Simulation summary

r²SCAN+rVV10 with HSE06 band edges run on F-43m AlAs(110) on Fm-3m CrN(100) finished: valence offset (film less substrate) = 0.19 eV, conduction offset (film less substrate) = 0.56 eV
r²SCAN run on TaRu on 3C-SiC(001) finished: interface energy = 0.38 J/m²
r²SCAN+rVV10 with HSE06 band edges run on P63/mmc Tl(10-10) on Pbcn Rh2O3(010) (remark: this method failed a lab check: a barrier's change between two metals on one substrate) finished: electron barrier = 1.16 eV, hole barrier = 1.40 eV
r²SCAN with HSE06 band edges run on AgZn contact to Ge(001) (remark: this method failed its lab check) finished: electron barrier = 0.63 eV, hole barrier = 0.02 eV
r²SCAN with HSE06 band edges run on Pt contact to 4H-SiC(0001) (remark: this method failed its lab check) finished: electron barrier = 1.90 eV, hole barrier = 1.24 eV; vs measured: Pt on SiC (4H): Schottky barrier for electrons = 1.39 eV ((0001) face, n-type, contact sputtered at 200 C, I-V)
HSE06 + SOC run on CdSe/InSb0.3125P0.6875 heterojunction (substrate: InAs0.9375Sb0.0625(110)) finished: hole barrier from the first layer into the second = -0.957 eV, calculated first layer's gap = 1.388 eV
r²SCAN with HSE06 band edges run on ZrRu contact to ZnSe(001) (remark: this method failed its lab check) finished: electron barrier = 0.66 eV, hole barrier = 1.63 eV
r²SCAN run on YSi contact to β-Ga2O3(100) finished: interface energy = -3.29 J/m²
r²SCAN+rVV10 run on TiS2(0001) covered by CaAgP(0001) finished: work of separation = 1.10 J/m², shortest distance across = 2.72 Å, interface dipole = -3.57 eV
r²SCAN+rVV10 run on CaZn2P2(0001) covered by Cu(111) (remark: this method failed a lab check: work of separation) finished: work of separation = 1.68 J/m²
r²SCAN with HSE06 band edges run on FeGe contact to ZnO(000-1) (remark: this method failed its lab check) finished: electron barrier = -0.50 eV, hole barrier = 3.00 eV
r²SCAN with HSE06 band edges run on Cr contact to diamond(001) (remark: this method failed its lab check) finished: electron barrier = 3.99 eV, hole barrier = 1.31 eV
r²SCAN+rVV10 with HSE06 band edges run on TiSi2(010) [Cmcm]/MgMoN2(0001) stack (remark: this method failed a lab check: a barrier's change between two metals on one substrate) finished: electron barrier = 1.55 eV, hole barrier = -0.27 eV
r²SCAN+rVV10 run on NiSi(111) covered by Pt(111) finished: work of separation = 4.50 J/m², shortest distance across = 2.25 Å, contact potential = 0.98 eV
r²SCAN run on Ti5Ge3 contact to InAlAs2(110) finished: interface energy = 0.74 J/m²
r²SCAN+rVV10 with HSE06 band edges run on Li3NbO4(100)/NaMgAs(001) heterostructure finished: valence offset (film less substrate) = -4.30 eV, conduction offset (film less substrate) = -0.57 eV